r2SCAN+SOC run on Bi(BF4)3 in P63/m, electrons (remark: The electrons are so heavy that they may hop rather than move in bands, which the calculation assumes) finished: Seebeck coefficient S at T = 900 K and doping concentration 1e+18 cm⁻³ = -789 μV K⁻¹, Seebeck coefficient S at T = 900 K and doping concentration 1e+19 cm⁻³ = -590 μV K⁻¹, Seebeck coefficient S at T = 900 K and doping concentration 1e+20 cm⁻³ = -391 μV K⁻¹, Seebeck coefficient S at T = 900 K and doping concentration 1e+21 cm⁻³ = -184 μV K⁻¹
r2SCAN+rVV10 run on HfI4 in C2/c, no. 15 (remark: without LO-TO splitting) finished: top zone-centre optical mode = 188 1/cm
r²SCAN run on Li2CdSiO4 in Pmn21 finished: mean onsite force constant of the lithium atoms = 80 N/m, mean onsite force constant of the cadmium atoms = 159 N/m, mean onsite force constant of the silicon atoms = 714 N/m, mean onsite force constant of the oxygen atoms = 274 N/m
r²SCAN run on CuHfF6 in C2/m (remark: has imaginary modes; without LO-TO splitting) finished: top zone-centre optical mode = 673 1/cm
r²SCAN run on AlTi3N2 MAX phase finished: average volume per atom = 11.8 Å^3/atom
HSE06+SOC run on AlSiSe in R-3m, no. 166, holes finished: Seebeck coefficient S at room temperature and doping concentration 1e+18 cm⁻³ = 472 μV K⁻¹, Seebeck coefficient S at room temperature and doping concentration 1e+19 cm⁻³ = 277 μV K⁻¹, Seebeck coefficient S at room temperature and doping concentration 1e+20 cm⁻³ = 105 μV K⁻¹, Seebeck coefficient S at room temperature and doping concentration 1e+21 cm⁻³ = 37 μV K⁻¹
HSE06+SOC run on Ag2CdGeS4 in I-42m finished: undoped Seebeck coefficient α at 900 K (scattering rate ∝ DOS) = -892 μV K⁻¹
r²SCAN run on Ba(IO3)2 in C2/c, no. 15 finished: Ba-projected mean phonon frequency = 96 1/cm, I-projected mean phonon frequency = 190 1/cm, O-projected mean phonon frequency = 400 1/cm